## methylated a-SiO$_2$ (SiOCH model) with 2.8 Si-CH$_3$ and 1.4 OH per nm², reaction O-H* + AlEt3 → O-AlEt2* + C2H6 (AlEt3 = triethylaluminium), supercell area 1.45 nm², p$_{gas}$ = 10 Pa
transition-state theory on rev-vdW-DF2//r2SCAN+rVV10 results
remark: this method missed its lab check on sticking probabilities; one patch of a glass that a learned potential made; the slab may have a lower form
Arrhenius activation energy of the reaction from the adsorbed state at 250 °C: 0.20 eV
lg(k/s⁻¹) for the reaction starting from the adsorbed state, 250 °C: 11.3
log10(k$_{rev}$/s⁻¹) at 250 °C: -3.7
log10 of the reaction probability per impingement at T = 250 °C: -0.2

## NH$_2$/NH-terminated amorphous Si$_3$N$_4$ (4.3 NH$_2$/nm², 4.3 NH/nm²), reaction N-H* + Ru(EtCp)(NC4H4) → N-Ru(EtCp)* + pyrrole (Ru(EtCp)(NC4H4) = (ethylcyclopentadienyl)(pyrrolyl)ruthenium) at a full inhibitor layer of acetylacetone (enol) (bound by Hacac + NH2* → C5H7O2* + NH3; 3.4 per nm²), supercell area 1.16 nm², p$_{gas}$ = 10 Pa
transition-state theory on HSE06-D3(BJ)//r2SCAN+rVV10 results
remark: not checked against measurements; from a constrained structure, not a true saddle; its edge-sharing tetrahedra may be unusually reactive; one patch of a glass that a learned potential made; the slab has a lower form; with estimated vibrations
Arrhenius activation energy of the reaction from the adsorbed state at 250 °C: 5.95 eV
lg(k/s⁻¹) for the reaction starting from the adsorbed state, 250 °C: -45.1
log10 of the reaction probability per impingement at T = 250 °C: -57.0

## TiN (100), bare, reaction [C2H3O2]* + Mo(NtBu)2(NMe2)2 → NMe2* + [C2H3O2]Mo(NtBu)2(NMe2)* (Mo(NtBu)2(NMe2)2 = bis(tert-butylimido)bis(dimethylamido)molybdenum) at a full inhibitor layer of acetic acid (bound by AcOH → C2H3O2* + ½ H2; 5.6 per nm²), less one molecule per cell,, supercell area 1.78 nm², p$_{gas}$ = 10 Pa
transition-state theory on rev-vdW-DF2//r2SCAN+rVV10 results
remark: not checked against measurements; other bonds change too; with estimated vibrations
Arrhenius activation energy of the reaction from the adsorbed state at 250 °C: 2.25 eV
lg(k/s⁻¹) for the reaction starting from the adsorbed state, 250 °C: -13.1
log10(k$_{rev}$/s⁻¹) at 250 °C: -0.2
log10(r$_{fwd}$ / s⁻¹) per site at 250 °C, reverse reaction neglected: -20.7

## bare Ru(0001), reaction HfCl4 → HfCl3* + Cl* at a full inhibitor layer of butylphosphonic acid (bound by BuPO3H2 → PC4H10O3* + ½ H2; 5.7 per nm²), less one molecule per cell,, 1.57 nm² cell, gas at 10 Pa
transition-state theory on rev-vdW-DF2//r2SCAN+rVV10 results
remark: not checked against measurements; from a constrained structure, not a true saddle; the inhibitors move aside, over an unknown barrier; the reference layer relaxed to a lower form; the top may be a constrained point on the way into the layer; with estimated vibrations
Arrhenius activation energy of the reaction from the adsorbed state at 250 °C: 1.90 eV
lg(k/s⁻¹) for the reaction starting from the adsorbed state, 250 °C: -5.3
log10(k$_{rev}$/s⁻¹) at 250 °C: -12.8
log10 of the reaction probability per impingement at T = 250 °C: -19.8